First-principles data

| crystal | functional | remark | result |
|---|---|---|---|
| film of MoS2(0001) (P63/mmc) on ZnSe(110) (F-43m) | r²SCAN+rVV10 | - | work of separation 0.239 J/m²; shortest distance across 3.44 Å; interface dipole 0.0499 eV |
| R-3m NaN3(01-12) on P63/mmc BN(0001) | r²SCAN+rVV10 | - | work of separation 0.264 J/m²; shortest distance across 3.01 Å; interface dipole 0.263 eV |
| CaF2(111) (Fm-3m)/CdBr2(0001) (P63mc) [4H polytype] interface, fit 2 | r²SCAN+rVV10 with HSE06 band edges | - | valence offset (film less substrate) -1.43 eV; conduction offset (film less substrate) 4.18 eV |
| ZnTe(110) (F-43m)/Cu2CdSiTe4(103) (I-42m) interface, fit 3 | r²SCAN+rVV10 with HSE06 band edges | - | valence offset (film less substrate) -0.451 eV; conduction offset (film less substrate) 0.443 eV |
| film of Au(111) (Fm-3m) on LaFeO3(110) (Pnma) | r²SCAN+rVV10 | this method failed a lab check: work of separation | work of separation 0.626 J/m² |
| Fm-3m Cu(110) on Ia-3 Mg3P2(110) | r²SCAN+rVV10 with HSE06 band edges | this method failed a lab check: a barrier's change between two metals on one substrate | electron barrier 0.306 eV; hole barrier 1.93 eV |
| Pm-3m YMg(100) on Cmc21 Gd3GaO6(110) | r²SCAN+rVV10 | - | shortest distance across 2.03 Å; interface dipole 1.04 eV |
| Fm-3m Pt(111) on P42/mnm GeO2(110), fit 3 | r²SCAN+rVV10 | - | shortest distance across 2.08 Å; interface dipole -0.653 eV |